First-principles data

Formula & Space group & Case & Theory & Remark & Result \\
\hline
NaAlSi & P4/nmm & (100) surface, 6.2 Å film & DFT-LDA & - & density of states within about 0.2 eV of the Fermi level 0.332 states/eV per atom \\
Zn$_{2}$ZrF$_{8}$ & C2/m & (110) slab, 11.2 Å film & HSE06 hybrid DFT & - & computed band gap 6.84 eV \\
BaYb$_{2}$NiO$_{5}$ & - & (100) surface slab, about 7 Å thick, with Mn for the outermost Ni & r2SCAN meta-GGA & 4f moments left out & net moment 0.38 μB per atom \\
FeSb$_{2}$ (iron diantimonide) & Pnnm & (001) slab, 7.8 Å film & CHGNet 0.3.0 (machine-learned potential) & - & surface energy 0.50 J/m² \\
Ba2NiCu & R3m & (11-20) surface, 8.6 Å film & r2SCAN meta-GGA & - & surface energy 0.53 J/m² \\
Ga$_{4}$Al$_{3}$Sb$_{7}$ & P1 & silicon-on-aluminum substitution (Si$_\text{Al}$) (site 1 of 2), 1 in 6 & r2SCAN+rVV10 & doubtful & substitution energy 1.71 eV \\
Y$_{2}$HfP$_{3}$ & I4/mmm & neutral vacant yttrium site (Va$_\text{Y}$), 30-atom cell & r2SCAN meta-GGA & - & mean outward shift of the defect site's first shell of neighbours -0.013 Å; largest shift of a host atom 0.081 Å \\
Cd$_{5}$S$_{2}$SeTe$_{2}$ & Cm & neutral selenium antisite on the sulfur site (Se$_\text{S}$) (site 1 of 2), 30-atom cell, from the pure elements & N12 & doubtful: it includes the strain energy of another functional's geometry & defect formation energy -0.05 eV \\
In$_{7}$P$_{2}$As$_{4}$Sb & P1 & neutral vacant arsenic site (Va$_\text{As}$) (site 3 of 4), 42-atom cell, from the pure elements & MACE-MPA-0 (machine-learned potential) & - & defect formation energy 2.04 eV \\
BaCaN4 & C2 & neutral Ca vacancy, 24-atom cell, from the pure elements & r2SCAN+SOC & doubtful: it includes the strain energy of another functional's geometry & defect formation energy 3.02 eV \\
GeSi$_{3}$C$_{3}$Sn & C2 & nitrogen-on-carbon substitution (N$_\text{C}$) (site 4 of 4), 1 in 12 & r2SCAN meta-GGA & - & lattice constant a 10.75 Å; lattice constant b 4.812 Å; lattice constant c 9.601 Å; change in volume per atom 0.924 % \\
CaLaCuSe$_{2}$Te & Cmcm & chlorine-on-tellurium substitution (Cl$_\text{Te}$), 1 in 6 & HSE06 hybrid DFT & doubtful: it includes the strain energy of another functional's geometry & substitution energy 0.16 eV \\
Zr$_{3}$Zn$_{4}$In$_{2}$ & C2/m & (010) slab, 4.4 Å film & r2SCAN meta-GGA & - & density of states within about 0.2 eV of the Fermi level 0.971 states/eV per atom \\
Zr$_{5}$Mo & P4/mmm & (101) slab, 9.5 Å film & r2SCAN meta-GGA & - & mean distance to the nearest neighbour 2.894 Å; distance between the film's outermost nuclei 8.338 Å; shortest distance between two atoms 2.639 Å \\
Li2SrSe2 & P-3m1 & neutral Sr vacancy, 30-atom cell, from the pure elements & DFT (PBEsol) & doubtful & defect formation energy 6.83 eV \\
Ni2In-type FeNiGe & - & - & optB88-vdW & not the ground state & net moment 0.78 μB per atom \\
IrRh$_{3}$ & Pm$\bar{3}$m & (111) slab, 10.9 Å film & optB88-vdW & - & density of states within about 0.2 eV of the Fermi level 1.449 states/eV per atom \\
W$_{2}$MoVSe$_{8}$ & Pmm2 & neutral vacant tungsten site (Va$_\text{W}$) (site 2 of 2), 24-atom cell, from the pure elements & PET-OMat-S (machine-learned potential) & doubtful: it includes the strain energy of another functional's geometry & defect formation energy 4.33 eV \\
HgZn$_{2}$S$_{2}$Te & Imm2 & (100) slab, 4.0 Å film & r2SCAN meta-GGA & - & ionization potential 5.89 eV \\
BeGePAs & Cc & neutral beryllium antisite on the germanium site (Be$_\text{Ge}$), 40-atom cell & r2SCAN meta-GGA & - & mean outward shift of the defect site's first shell of neighbours -0.144 Å; largest shift of a host atom 0.165 Å \\
BiSb$_{3}$S$_{2}$Se$_{2}$Te$_{2}$ & Cm & - & rev-vdW-DF2 & - & computed band gap 0.00 eV \\
NbIr2 & I41/amd & (001) surface, 18.0 Å film & PET-OMat-S (machine-learned potential) & - & surface energy 2.81 J/m² \\
Fe$_{3}$Co & P4/nmm & (100) slab, 4.2 Å film & DFT (PBEsol) & - & density of states within about 0.2 eV of the Fermi level 1.271 states/eV per atom; spin polarisation near the Fermi level -68.83 %; largest spin moment on one atom 2.953 μB \\
CuMo$_{7}$N$_{8}$ & Aem2 & middle pair & DFT (PBEsol) & doubtful: the reference from which the result counts may be unsound & interaction energy of the pair (negative for attraction) 0.044 eV \\
Mn$_{2}$Fe$_{2}$Co$_{3}$Ni$_{9}$ & Pmm2 & gold-on-nickel substitution (Au$_\text{Ni}$) (site 7 of 9), 11.1% Au & r2SCAN+rVV10 & - & density of states within about 0.4 eV of the Fermi level 0.554 states/eV per atom; spin polarisation near the Fermi level -44.22 %; net spin moment of the cell 24.43 μB; largest spin moment on one atom 3.704 μB \\
KFeAgF$_{6}$ & C2 & (100) slab, 8.8 Å film & HSE12 & - & net moment 0.44 μB per atom \\
Sc$_{5}$AlN$_{6}$ & P$\bar{3}$m1 & - & HSE06 hybrid DFT & - & computed widest gap near the Fermi level 1.098 eV; computed gap between filled and empty levels 1.098 eV \\
D022 NbAl3 & I4/mmm & neutral Al-on-Nb antisite, 36-atom cell & optB86b-vdW & - & density of states within about 0.4 eV of the Fermi level 0.264 states/eV per atom \\
TaMoSe4 & Pmma & S substituting for Se (next to 2 Mo and 1 Ta), 1 in 16 & r2SCAN meta-GGA & - & density of states within about 0.4 eV of the Fermi level 0.508 states/eV per atom \\
Mg$_{2}$AgAlTe$_{4}$ & I$\bar{4}$2m & cadmium-on-aluminum substitution (Cd$_\text{Al}$), 1 in 5 & HSE06 hybrid DFT & - & computed widest gap near the Fermi level 2.483 eV; computed gap between filled and empty levels 0.000 eV \\
Cs2CuAuCl6 & I4/mmm & - & r2SCAN+SOC & - & hole mass (harmonic mean over directions) 0.360 m_e \\
TiCoPtGa & I$\bar{4}$m2 & (100) slab, 7.7 Å film & DFT-LDA & - & work function 4.24 eV \\